First-principles data

| Formula | Symmetry | Case | Functional | Result |
|---|---|---|---|---|
| GeSi₃C₃Sn | No. 25 | uniaxially strained by -3% along [100] | GFN1-xTB (tight binding) | density of states within about 0.2 eV of the Fermi energy 0.180 states/eV per atom; E_strain 8.017 meV per atom; uniaxial stress (+ tensile, − compressive) -6.717 GPa |
| CoAgCu2 | R3m | - | PBEsol | volume 12.6 Å^3/atom |